compound  system  method  remark  result
free-standing Hf0.5Zr0.5O2 slab (parent phase: tetragonal P42/nmc, orientation: (110), cation layers: 4)  indexed on a 3.6 × 3.6 × 5.2 Å cell, Hf and Zr in alternate planes, in-plane lattice relaxed, with areas as cut, bare, held to its symmetry  r²SCAN+rVV10  not checked against measurements; keeps its phase only while its symmetry is held  lower principal in-plane strain from the bulk's lattice (positive if tensile) -2.35 %; higher principal in-plane strain from the bulk's lattice (positive if tensile) -1.58 %; energy gained by relaxing the in-plane lattice 34.9 meV per cation
pristine m-ZrO2(-111)  ordered monolayer of the amine C4H11N (R-NH2 → RNH2*, R = butyl)  r²SCAN+rVV10 on rev-vdW-DF2 geometries  not checked against measurements; a small difference, which magnifies errors  ΔE per added molecule (2.25 → 4.51 molecules/nm², ΔE < 0 favorable) -1.1 eV
MnP-type NiSi(010) / 4 atomic planes of hcp Ti(0001) / bcc W(110) junction  lowest layer named first, shared in-plane supercell holding 3:12:13 surface cells, peak strain 2.9%, angle between close-packed rows across the lower interface 13°, across the upper 0°  PBEsol + Landauer transport  the same calculation in r2SCAN missed its lab check on sharp joins of pure metals; an idealized interface; its magnetic state is unsure  spin-resolved specific resistance (spin up) 8.55 fΩ m²; AR_↓ 8.55 fΩ m²
m-HfO2  nickel at an interstitial site (Ni_i), charge +1, spin 1/2, about Ci symmetry, nucleus: Hf with 7 O at 2.08 to 2.24 Å and 1 Ni at 2.48 Å, 2.48 Å from the atom with the most spin, mean of 2 alike  PBEsol on HSE06 geometries  hardly checked against measurements for such a metal; the isotropic part lacks core polarization  Hf-177 isotropic HFCC -6.99 MHz; ¹⁷⁷Hf anisotropic hyperfine parameter b (A∥ = a + 2b) -0.47 MHz
a-TiO2 (4.1 OH/nm²)  reaction O-H* + Ru(tmm)(CO)3 → O-Ru(CO)3(tmm·H)* (Ru(tmm)(CO)3 = tricarbonyl(trimethylenemethane)ruthenium) at a full inhibitor layer of pyridine (bound by pyridine + H* → C5H6N*; 1.4 per nm²), in-plane cell area 1.46 nm²  ωB97M-V//r²SCAN+rVV10  not checked against measurements; a higher saddle may lie on the way; an unconfirmed saddle; one patch of a glass that a learned potential made; the reference layer relaxed to a lower form  transition-state energy referenced to the reactants at infinite separation 0.46 eV; barrier height measured from the adsorbed state 1.25 eV
adsorbed SiH3F on the Mo–Si-terminated t-MoSi2(110) surface (t = tetragonal)  -  rev-vdW-DF2  -  ΔE_ZPE upon adsorption -0.06 eV; Bader charge on the adsorbate (net) -0.47 e; ΔΦ_ads at an area of 1.25 nm² per adsorbate 0.41 eV; maximum harmonic vibrational wavenumber of the adsorbate 2104 1/cm
the reaction SiH2N(CH3)2* → N(CH3)2* + SiH2* on Ni/Si-terminated NiSi(111)  -  optB88-vdW//rev-vdW-DF2  not checked against measurements  ΔE of reaction with adsorbates at infinite separation 0.01 eV
α-quartz SiO2  lithium-carbon pair (Li_i–C_Si), charge +1, C2 symmetry, local vibrational mode: the 3rd highest of 3, in a phonon gap  DFT-r2SCAN  its lab check passed, but had no case like this  ω_harm 946 1/cm; ω_harm (¹²C → ¹³C at the defect's C) 924 1/cm
combined attack of HF and H3O⁺ on an Al(OH)2(H2O)-NHAl(OH)2(H2O) cluster representing AlN with Al–N bond rupture in aqueous medium  with 3 extra waters treated explicitly, 1 mol L⁻¹ preassembled etchant, metal first coordinates the incoming group  DLPNO-CCSD(T)/CBS//B3LYP-D4 plus ωB97M-V/SMD solvation  this method missed its lab check; includes the metal's uptake of water; the metal may hold too few waters; forms with a further bridge, which can be much lower, were left out  ΔG of the reactant complex vs. separated reactants (25 °C) -72.5 kJ mol⁻¹; Gibbs free energy of the first transition state (Al-F bond formation and H transfer) relative to the separated reactants at 25 °C -11.0 kJ mol⁻¹; Gibbs free energy of the intermediate (bond intact, new non-water ligand on the metal) relative to the separated reactants at 25 °C -106.5 kJ mol⁻¹; G_rel of transition state 2 (H transfer and Al–N bond rupture, 25 °C, zero at the isolated reactants) -30.0 kJ mol⁻¹; relative Gibbs energy of the post-reaction complex (25 °C, separated reactants as zero) -132.7 kJ mol⁻¹
a 5-atom Zn cluster on Si(111), with one H on each top Si atom  lowest flat-lying form  r²SCAN+rVV10  the flat form isn't level  smallest Zn-Zn separation within the cluster 2.53 Å; d_min to surface H 2.15 Å; Bader net charge on the supported cluster (positive = electron-deficient) 0.28 e; sum of the Hirshfeld spin moments of the cluster atoms 0.0 μ_B; metal–support adhesion energy of the whole cluster, with the free cluster held in its adsorbed shape (positive if bound) 1.05 eV
hydroxyl-terminated α-Al2O3(0001) at a bridging OH coverage of 15.3 nm⁻²  surface O atom (bonded to H and 2 Al, and to Al of the adsorbate; donating 2 H bonds to O; level with the adsorbate-free surface's top heavy atom) beside intact adsorbed AlMe, surface coverage 0.73 nm⁻²  HSE06 ΔSCF on r²SCAN+rVV10 geometries  its lab check passed, but had no case like this; at best metastable, as a reacted form is lower; a bond of the surface opens  O 1s binding energy (referenced to the vacuum level of the adsorbate-free surface, calibrated to one measured line) 535.60 eV; O 1s BE shift from the substrate signal 1.44 eV
sinoite (Si2ON2)  germanium on the silicon site (GeSi)  DD-RSH-CAM  the host's gap may be too wide  trap level E_t − E_v (0/2−) 6.57 eV; trap depth E_c − E_t (0/2−) 1.54 eV
Y-doped ferroelectric orthorhombic ZrO2 (Pca2_1, 12.5% of cation sites) with charge-compensating vacancies on 3.12% of the O sites and the dopants successively filling adjacent cation planes perpendicular to the a axis  fully relaxed Zr28Y4O62 supercell, single-domain, x_1 along the long axis and x_3 along P, with P referenced to fluorite  r²SCAN+rVV10  the polar phase is strongly distorted  piezoelectric tensor component e33 at fixed internal coordinates 0.44 C/m²; relaxed-ion minus clamped-ion piezoelectric constant e33 -1.16 C/m²; clamped-ion elastic constant C33 423 GPa
wurtzite-structure Ga0.75Sc0.25N with 8.33% of its cation sites occupied by Al  zero stress, one Ga32Sc12Al4N48 special quasirandom structure (SQS)  DFT-r2SCAN  the same calculation in r2SCAN+rVV10 missed its lab check  ε_∞ perpendicular to c 5.55; optical dielectric constant along the c-axis 5.71
the gas-phase dissociative electron attachment e⁻ + AuCl(CO) → AuCl⁻ + CO  -  CCSD(T)//ωB97X-D3(BJ)  not checked against measurements  thermodynamic threshold (T = 0 K) 0.12 eV
amorphous In-Ga-Zn-O (In:Ga:Zn = 10:1:1)  In atom (bonded to 5 O at 2.07 to 2.20 Å), pristine, quenched model 2  DFT-r2SCAN  such values missed their lab check, which had only other elements; a learned potential made the glass  ¹¹⁵In nuclear quadrupole coupling constant (C_Q) -159 MHz; asymmetry η_Q of the quadrupole coupling tensor 0.71
BN_ads → B_ads + N_ads on the (10-15) surface of ruthenium  -  harmonic transition-state theory on RPBE//rev-vdW-DF2  -  log₁₀ of the forward rate constant k_f (s⁻¹) at 200 °C -2.1; log₁₀ of the forward rate constant k_f (s⁻¹) at 300 °C 0.5; log₁₀ of the forward rate constant k_f (s⁻¹) at 400 °C 2.3; base-10 logarithm of the per-site reverse rate constant in s⁻¹ at 300 °C and unit coverages 1.7
F_i in a-In-Ga-Zn-O (In:Ga:Zn = 1:1:4)  fluoride site at q = -1, bond lengths F–Ga 2.00 Å, F–Zn 2.14 and 2.50 Å, Fermi level at the CBM, relative to ½F2  HISS  a learned potential made the glass; not checked against measurements; one site in one model  E_form, charge state -1 -3.74 eV
gas-phase reaction Al(CH2CHCH2)I2 → Al(CH2CHCH)I + HI  -  r²SCAN+rVV10//PBE0-D3(BJ)  not checked against measurements  molar enthalpy of reaction at 298 K 238.1 kJ mol⁻¹
amorphous In-Ga-Zn-O (In:Ga:Zn = 1:3:2)  O atom (of those within 4 Å) whose 1s level changes most at interstitial H (charge -1)  HSE06 on r²SCAN geometries  such values missed their lab check; a learned potential made the glass; some sites aren't minima in HSE06; some sites include a lasting rearrangement of the glass; most sites probably have a lower form  mean magnitude of the ¹⁷O quadrupolar coupling constant C_Q over 20 sites 4.29 MHz; minimum magnitude of the ¹⁷O quadrupolar coupling constant C_Q over 20 sites 1.78 MHz; maximum magnitude of the ¹⁷O quadrupolar coupling constant C_Q over 20 sites 6.58 MHz; SD (1σ) of abs(C_Q) for ¹⁷O over 20 sites 1.41 MHz; ¹⁷O C_Q magnitude (mean of the 7 sites with 2 Ga and 1 Zn neighbors) 5.52 MHz; size of the quadrupole coupling C_Q of ¹⁷O (mean over the 4 sites where it's bonded to 1 In, 1 Ga and 1 Zn) 4.55 MHz
asymmetric 40.5° grain boundary (5 -14 3)/(-5 -13 6) (Σ23) in fcc Rh  -  DFT-r2SCAN  -  r_max of the interstitial voids (to the nearest nucleus) 2.18 Å
a-Ta2O5 (4.7 OH/nm²)  reaction O-H* + MoCl5 → O-MoCl4* + HCl at a full inhibitor layer of bis(dimethylamino)dimethylsilane (bound by SiMe2(NMe2)2 + H* → SiC4H12N* + C2H7N; 3.1 per nm²), less one molecule per cell,, 1.27 nm² supercell, gas pressure 10 Pa  transition-state theory on HSE06-D3(BJ)//r²SCAN+rVV10  not checked against measurements; an unconfirmed saddle; one patch of a glass that a learned potential made; other bonds change too; the adsorbed precursor is ionized, so this holds only at about one per cell; the slab has a lower form; with estimated vibrations  Arrhenius E_a of the reaction from the adsorbed state at 400 °C 0.16 eV; log10 of the first-order rate constant for reaction of the adsorbed species, in s⁻¹, at 400 °C 10.2
asymmetric 54.0° grain boundary (-2 -11 8)/(-4 -1 2) (Σ63) in L12 Al3Sc  -  PBEsol + Landauer transport  the same calculation in r2SCAN missed its lab check on pure metals' clean boundaries  RA 1.90 fΩ m²; mean probability of electron backscattering into the (-2 -11 8) grain for incidence from that grain 51.7 %; mean probability of electron backscattering into the (-4 -1 2) grain for incidence from that grain 52.3 %; area-normalised Landauer conductance, G/A 0.2732 ×10¹⁵ S/m²
the gas-phase abstraction NbI5 + CH3 → NbI4 + CH3I  -  ωB97M-V//ωB97X-D3(BJ)  -  Eckart transmission coefficient for the highest-energy transition state at 100 °C 0.99; Eckart transmission coefficient for the highest-energy transition state at 200 °C 0.99; Eckart transmission coefficient for the highest-energy transition state at 300 °C 0.99; Eckart transmission coefficient for the highest-energy transition state at 400 °C 0.99